Formula; Case; Functional; Remark; Result
wurtzite CdS, space group P6₃mc (No. 186), doped with Br at 2.78% of the S sites (5.5×10^20 cm^-3); neutral dopant in a periodic supercell, lattice parameters fixed at undoped r2SCAN+rVV10 values, 3m site symmetry; r2SCAN meta-GGA; not checked against measurements; "mean nearest-neighbor distance of Br 2.833 Å; shortest nearest-neighbor distance of Br 2.826 Å; longest nearest-neighbor distance of Br 2.855 Å; displacement of Br from the lattice site 0.01 Å; mean nearest-neighbor distance of the replaced atom in the undoped host 2.534 Å"
2H-MoSe2 (space group P63/mmc) with Br replacing 1% of the Se atoms (3.2×10²⁰ cm⁻³); bulk vdW solid, neutral dopant array, undoped-host lattice parameters from r2SCAN+rVV10, site point group 3m; r2SCAN+rVV10; not checked against measurements; "mean nearest-neighbor distance of Br 2.617 Å; displacement of Br from the lattice site 0.10 Å; magnetic moment per dopant 0.37 μB; mean nearest-neighbor distance of the replaced atom in the undoped host 2.530 Å"